{"formula": "NbRh3Ga2", "sg": "P21/m", "xc": "r2SCAN", "shear modulus of elasticity [GPa]": 74, "Young's modulus (Y) [GPa]": 200}
{"formula": "GaAg24Si7O32", "sg": "No. 146", "xc": "r2SCAN", "shear modulus of elasticity [GPa]": 24, "Young's modulus (Y) [GPa]": 66}
{"formula": "AlCu2Li", "sg": "No. 225", "xc": "r2SCAN", "shear modulus of elasticity [GPa]": 49, "Young's modulus (Y) [GPa]": 127}
{"formula": "K4MgCl6", "sg": "R-3c", "xc": "r2SCAN+rVV10", "shear modulus of elasticity [GPa]": 13, "Young's modulus (Y) [GPa]": 33}
{"formula": "CrAgTe2", "sg": "No. 166", "xc": "r2SCAN+rVV10", "shear modulus of elasticity [GPa]": 21, "Young's modulus (Y) [GPa]": 57}
{"formula": "W8ZnSi", "sg": "P4/nmm", "xc": "r2SCAN", "shear modulus of elasticity [GPa]": 133, "Young's modulus (Y) [GPa]": 345}
{"formula": "CdAc3NaO6", "sg": "No. 167", "xc": "r2SCAN", "shear modulus of elasticity [GPa]": 47, "Young's modulus (Y) [GPa]": 123}
{"formula": "La4MgNi", "sg": "F-43m", "xc": "PBEsol", "shear modulus of elasticity [GPa]": 17, "Young's modulus (Y) [GPa]": 44}
{"formula": "ZnHg2S3", "sg": "No. 36", "xc": "r2SCAN+rVV10", "shear modulus of elasticity [GPa]": 19, "Young's modulus (Y) [GPa]": 52}
{"formula": "ScRb3As2", "sg": "No. 72", "xc": "r2SCAN", "shear modulus of elasticity [GPa]": 10, "Young's modulus (Y) [GPa]": 24}
{"formula": "Pb2(BF4)F3", "sg": "R-3m", "xc": "r2SCAN+rVV10", "shear modulus of elasticity [GPa]": 12, "Young's modulus (Y) [GPa]": 30}
{"formula": "MgCa4Te5", "sg": "No. 166", "xc": "r2SCAN+rVV10", "shear modulus of elasticity [GPa]": 27, "Young's modulus (Y) [GPa]": 67}
{"formula": "Cu2La2SrO7", "sg": "No. 139", "xc": "r2SCAN", "shear modulus of elasticity [GPa]": 79, "Young's modulus (Y) [GPa]": 203}
{"formula": "S12CO2", "sg": "No. 166", "xc": "r2SCAN+rVV10", "shear modulus of elasticity [GPa]": 5, "Young's modulus (Y) [GPa]": 13}
{"formula": "MgHg2", "sg": "P-3m1", "xc": "r2SCAN+U+rVV10", "shear modulus of elasticity [GPa]": 10, "Young's modulus (Y) [GPa]": 29}
{"formula": "Ga3Si4S3", "sg": "No. 164", "xc": "r2SCAN+rVV10", "shear modulus of elasticity [GPa]": 29, "Young's modulus (Y) [GPa]": 72}